First-principles data

r²SCAN+SOC run on Ag2Al7La2Sr (C2/m), neutral interstitial hydrogen atom, 36-atom supercell finished: density of states within about 0.4 eV of the Fermi energy = 0.384 states/eV per atom
r2SCAN meta-GGA run on theta-NTa (P-6m2), sodium-on-tantalum substitution, 1 out of 18 finished: density of states within about 0.4 eV of the Fermi energy = 0.205 states/eV per atom
HSE06+D3 run on Se2Si (Ibam), tin-on-silicon substitution, 10% Sn substitution finished: calculated maximum bandgap in the neighbourhood of the Fermi energy = 2.702 eV, calculated highest occupied to lowest unoccupied eigenvalue gap = 2.702 eV [observed: undoped Se2Si (phase not stated): band gap 2.4 eV]
SCAN run on Ba4BrSbTe2 (I4/mmm), (100) slab, d_slab = 10.3 Å finished: calculated smallest direct gap = 0.986 eV
r²SCAN+D3(BJ) run on SSe2Y2 (R3m) finished: mean atomic volume = 27.3 A^3/atom
OFR2 run on ZrTiPt2Si2 (Pmc21) (remark: doubtful: the average over energy may be far from the value at the Fermi level itself, and can even change the other way) finished: density of states within about 0.4 eV of the Fermi energy = 0.362 states/eV per atom
rev-vdW-DF2+SOC run on 2H-Se2V (P63/mmc), isolated sheet, 1 layer thick finished: maximum site-projected spin moment = 1.020 μ_B, max. abs. orbital moment on a single atom = 0.006 μ_B
HLE16 run on Pd2GeO6 (C2/m), sheet, 2 layers finished: calculated smallest direct gap = 1.653 eV
r2SCAN meta-GGA run on Hf2Se4Te2Ti, neutral hafnium monovacancy (next to 3 Se and 3 Te) in a sheet, 27-atom cell, chemical potentials of the pure elements finished: formation energy = 5.48 eV
rev-vdW-DF2 run on Y3PSe2 (P-3m1), (11-20) surface, 8.0 Å film finished: calculated energy gap = 0.00 eV
r2SCAN meta-GGA run on ordered Y4Ge2.5Sn0.5 (I-4), aluminum-on-germanium substitution (site 1 of 2), 5% Al substitution finished: a = 8.962 angstrom, unit-cell parameter c = 8.895 angstrom, average bond length at the dopant site (8 nearest neighbors) = 3.114 angstrom, volumetric strain based on volume per atom = 0.401 %
GGA-PBEsol run on AsSc4Te4 (C2/m) finished: density of states within about 0.2 eV of the Fermi energy = 0.312 states/eV per atom, GH = 37.81 GPa, E_VRH = 92.01 GPa, Poisson's ratio (Voigt–Reuss–Hill average) = 0.217, longitudinal sound speed in the polycrystalline material = 4.321 km/s, polycrystalline shear wave velocity = 2.599 km/s
r2SCAN meta-GGA run on Ti5VAu2 (P-4m2), neutral Au-on-V antisite, 32-atom cell, from the pure elements finished: formation energy = -0.25 eV
HSE12s run on C6NbSi3Ti2 (P3m1), neutral niobium monovacancy, 48-atom supercell finished: density of states within about 0.4 eV of the Fermi energy = 0.106 states/eV per atom
GGA-PBEsol run on Sc3Ru3ZnGa8 (R3m), middle pair (remark: doubtful: the cell, or its vacuum, may be too small for this result) finished: pair interaction energy E_int (negative values indicate attraction) = 0.291 eV
PET-MAD-S 1.6 (machine-learned potential) run on Nb2P4TaW (Pmm2), neutral phosphorus monovacancy (next to 2 Nb and 4 W), 32-atom cell, chemical potentials of the pure elements finished: formation energy = 3.28 eV